## Co3Ga2Sn [P4/nmm]
DFT-r2SCAN results
net magnetization: 0.00 μ_B/atom

## ZrRuTe2 [Pmna]
DFT-r2SCAN results
volume: 26.3 Å^3/atom

## BaSr2PdBO2N [P4/nmm]
r²SCAN+rVV10 results
net magnetization: 0.00 μ_B/atom

## YV3O9 [C2/c]
DFT-r2SCAN results
bulk modulus B: 28 GPa

## Sr3Al2O5Te [P4/mmm]
DFT-HSE06 results
calculated minimum vertical gap between the valence and conduction bands: 1.84 eV

## ZrTa2C [Cmmm], (100) surface
BEEF-vdW, on RPBE's structures results
adsorption energy ΔE_H calculated with the BEEF-vdW functional: -1.08 eV

## YAuO2 [P63/mmc]
DFT-r2SCAN results
energy above the convex hull of competing phases: 59 meV/atom

## Ag2Hg4Ni3F30 [P-1]
DFT-HSE06 results
calculated E_g: 3.06 eV